PtZr5 (Cmmm, No. 65) | EAM (force field) (remark: doubtful: it relaxed to a cell whose proportions differ from the given one's by over 8%) | Debye temperature from elastic constants: 203.1 K
ZnCd3Mg2Te6 (P-4m2, No. 115), neutral missing magnesium atom, 24 atoms per supercell | r2SCAN (remark: doubtful: the moment doesn't fit the electron count, so bands are partly filled on this k-mesh) | total spin moment per cell: 1.856 Bohr magnetons | maximum site-projected spin moment: 0.258 Bohr magnetons
GaAuZr6 (Pm-3, No. 200), zinc replacing gallium, sublattice concentration 1/4 | HSE12 | near-Fermi-level density of states (DOS, window half-width ≈ 0.4 eV): 0.592 states/eV per atom
Zn7Al (P-6m2), neutral Al vacancy, 48-atom cell | LDA | near-Fermi-level density of states (DOS, window half-width ≈ 0.4 eV): 0.226 states/eV per atom
(110) CoSnGe surface (F-43m, No. 216), d_slab = 14.5 Å | r2SCAN (remark: doubtful: the k-mesh, or the interpolation on it, may be too coarse) | near-Fermi-level density of states (DOS, window half-width ≈ 0.2 eV): 0.591 states/eV per atom
ordered InSe0.875S0.125 (P3m1, No. 156), neutral fluorine interstitial, 48-atom supercell, referenced to the pure elements | GAM (remark: doubtful: it includes the strain energy of another functional's geometry) | defect formation energy: -2.48 eV
BiAg4Sr2Sb3 (P-4m2, No. 115), germanium replacing antimony (4-fold site), sublattice concentration 1/12 | PET-MAD-S 1.6 (machine-learned potential) | substitution energy E_sub: 0.37 eV
SnGa3Ni4Sr2 (C222, No. 21) | PBEsol | a-axis lattice constant: 6.039 Å | b lattice parameter: 6.077 Å | c: 9.776 Å
Sc3Pd12Sn (P4/mmm) | rMS-RPBEl | near-Fermi-level density of states (DOS, window half-width ≈ 0.4 eV): 0.641 states/eV per atom
(10-11) In4Rh2Ir surface (R-3m, No. 166), d_slab = 7.7 Å | PBEsol | calculated bandgap: 0.00 eV
ScHfTaO6 (P42nm), neutral Ta vacancy, 36-atom cell | r2SCAN+D3(BJ) | calculated maximum bandgap in the neighbourhood of the Fermi energy: 2.533 eV | calculated energy gap between occupied and unoccupied states: 0.699 eV
WMoS3Se (Cm), sheet, 1 layer | r2SCAN+D3(BJ)-ATM (remark: doubtful) | EA: 4.33 eV